Simulation summary

gaseous AsMe2(OSiMe3), name: dimethyl(trimethylsiloxy)arsine by PBE0-D3(BJ)//ωB97X-D3(BJ) (remark: not checked against measurements; the ion is at best metastable) -> adiabatic EA (anion relaxes to weakly associated fragments) -0.29 eV, vertical photodetachment energy of the anion (loosely associated fragments) 1.91 eV
In2Te3 analogue of monolayer α-In2Se3, in a form with sixfold metals and the middle anion off-centre, on the polar form's lattice by r²SCAN (remark: not checked against measurements) -> total-energy difference E − E(polar) 94.39 meV per 5-atom cell
MoN (space group Pnma), phosphorus trapped by the molybdenum vacancy by r²SCAN (remark: not checked against measurements; the small cell strains the interstitial, raising its energy) -> log₁₀(N_vac/N_host) for a trapped P fraction of 0.5 at T = 100 °C -25.8, log₁₀(N_vac/N_host) for a trapped P fraction of 0.5 at T = 400 °C -14.3, log₁₀(N_vac/N_host) for a trapped P fraction of 0.5 at T = 800 °C -9.0
the aqueous cleavage of the Si-Sn bond of SiH2(OH)-SnH3 (a cluster model of SiGeSn) by F⁻, 3 further explicit waters, etchant at 1 mol/L, associative path by ωB97M-V/SMD//B3LYP-D4 (remark: this method missed its lab check; no saddle was found, so a constrained structure stands in for it) -> electronic energy of the first transition state (Si-F bond formation) relative to the separated reactants -29.4 kJ/mol, relative electronic energy of TS2 (Si-Sn scission, separated reactants as zero) -44.1 kJ/mol
alpha-quartz SiO2 (space group P3221), C on Si's site next to S on O's site, charge -1, spin 1/2, about C1 symmetry, nucleus: O with 1 C at 1.33 Å and 1 Si at 1.60 Å, 1.33 Å from the atom with the most spin by r2SCAN on HSE06 geometries (remark: a lower, rearranged state exists; in a test radical the isotropic part was over 25% off the all-electron value) -> isotropic ¹⁷O HFCC -79.8 MHz, anisotropic part b of the ¹⁷O hyperfine interaction (A∥ = a_iso + 2b) -13.8 MHz
Ga7AlAs8 (space group F-43m), C_Al, alloy with ordered site occupancies by r2SCAN with HSE06 band edges (remark: a charge may not be stable; such peaks were too low in GaN; this method missed its lab check on levels) -> peak emission energy Eem for hole capture at charge 0 (if radiative) 0.91 eV
amorphous In-Ga-Zn-O (In:Ga:Zn = 3:2:1), In atom (bonded to 5 O and 1 H; to 6 O without the defect; 1.96 Å from the defect) at an O vacancy holding one H (charge +1; as H on metal; the missing O was bonded to 1 In, 2 Ga and 1 Zn; nearest metals Ga at 1.8 Å, In at 2.0 Å, Ga at 2.6 Å, Zn at 3.1 Å and Ga at 3.2 Å) by HSE06 on r2SCAN geometries (remark: such values missed their lab check, which had only other elements; a learned potential made the glass) -> ¹¹⁵In nuclear quadrupole coupling constant (C_Q) 208 MHz
clean Pt(111), ordered monolayer of the phosphonic acid C7H9O3P (R-PO(OH)2 → RPO3H* + ½ H2, R = benzyl), packing density 3.75 molecules/nm², 1 per supercell by BEEF-vdW on rev-vdW-DF2 geometries (remark: not checked against measurements) -> Φ_bare 5.92 eV